{"compound": "WMoRu3Ir3", "space_group": "#38", "method": "GGA-PBEsol", "bulk modulus [GPa]": 361}
{"compound": "SnPb5O8", "space_group": "P-1", "method": "rVV10", "bulk modulus [GPa]": 30}
{"compound": "CsLiZnTe2", "space_group": "P3m1", "method": "SevenNet-l3i5 (machine-learned potential)", "bulk modulus [GPa]": 21}
{"compound": "NbNi6Al", "space_group": "#187", "method": "GGA-PBEsol", "bulk modulus [GPa]": 220}
{"compound": "YSc6AlN8", "space_group": "Cmmm", "method": "GGA-PBEsol", "bulk modulus [GPa]": 208}
{"compound": "Sr6SnS8", "space_group": "#225", "method": "PET-MAD-S 1.6 (machine-learned potential)", "bulk modulus [GPa]": 48}
{"compound": "Mg2CdZnTe2Se2", "space_group": "#25", "method": "PET-MAD-S 1.6 (machine-learned potential)", "bulk modulus [GPa]": 44}
{"compound": "NaKPdC2", "space_group": "P3m1", "method": "GGA-PBEsol", "bulk modulus [GPa]": 42}
{"compound": "MgTiIr2", "space_group": "#225", "method": "PET-OMAD-S (machine-learned potential)", "bulk modulus [GPa]": 203}
{"compound": "Zr2SiGeO8", "space_group": "#82", "method": "PET-OMAD-S (machine-learned potential)", "bulk modulus [GPa]": 225}
{"compound": "SrMg2Sn2", "space_group": "#139", "method": "vdW-DF-cx", "bulk modulus [GPa]": 42}
{"compound": "SrAgO2", "space_group": "#123", "method": "DFT-LDA", "bulk modulus [GPa]": 121}